GGA-PBEsol predicts that the (110) surface of SnGe4 (space group I41/a) (9.8 Å film, hydrogen-capped) has a theoretical band gap of 1.1 eV.

r²SCAN gives a TiTaSi(101) slab (space group No. 129) (9.6 Å thick film) a mean distance to the nearest neighbour of 2.560 Å, a distance between the film's outermost nuclei of 8.478 Å and a shortest distance between two atoms of 2.500 Å.

LDA predicts that a VNi₂Zn(110) slab (space group No. 123) (7.2 Å thick film) has a theoretical band gap of 0.0 eV.

r2SCAN+D3(BJ) gives a sheet of MoSSe (space group R3m) (4 layers) (remark: doubtful) a mean electron effective mass of 0.48 electron masses.

r²SCAN gives YInGa₄N₆ (space group No. 8) (remark: doubtful: it includes the strain energy of another functional's geometry) a formation energy of -0.7 eV per atom.

GGA-PBEsol predicts that Ti₂PBi (space group No. 194) has a volume of 18 Å³ per atom.

HSE03 predicts that a pyrite PdN₂(110) slab (space group No. 205) (5.1 Å thick film) has a theoretical band gap of 0.0 eV.

GGA-PBEsol predicts that TiPo (space group No. 194) has a density of states within about 0.2 eV of the Fermi level of 0.683 states/eV per atom and a mean Fermi velocity of 2.080 10⁵ m/s.

r2SCAN+rVV10+SOC gives a sheet of Sn2PtSe6 (space group P-31m) (4 layers) a theoretical smallest direct gap of 1.365 eV.

GGA-PBEsol predicts that germanium-site phosphorus in Sc₂GeTe (space group No. 194) (1/8 substitution) has a substitution energy of -1.7 eV.

LAK gives α-WO₃ (space group No. 129) a theoretical widest gap near the Fermi level of 0.997 eV and a theoretical gap between filled and empty levels of 0.997 eV. Experimentally, WO3 (monoclinic) has a band gap of 2.6 eV (approximate value).

LDA predicts that silicon-site cadmium (site 2 of 2) in β-FeSi₂ (6.25% Cd substitution) (remark: doubtful: the moment doesn't fit the electron count, so bands are partly filled on this k-mesh) has a net spin moment of the cell of 1.688 μB and a largest spin moment on one atom of 0.603 μB.

HSE predicts that a (001) slab of YSc₂Te₄ (thickness: approx. 13 Å, indexing: ordered cell, substitution: S for outermost Te) has a work function of 4.4 eV.

r²SCAN gives Cs₂PtF₄BrCl (space group No. 107) a volume of 23 Å³ per atom.

r2SCAN+rVV10 gives germanium-site lead in GeS (space group No. 11) (12.5% Pb substitution) a lattice constant a of 4.286 Å, a lattice constant b of 3.725 Å, a lattice constant c of 5.703 Å, a mean distance from the doped site to its 3 nearest neighbours of 2.839 Å and a change in volume per atom of 3.461 %.

r²SCAN predicts that a MnFe₂Ni₃(010) slab (space group No. 38) (5.2 Å thick film) has a net magnetic moment of 2.1 μB per atom.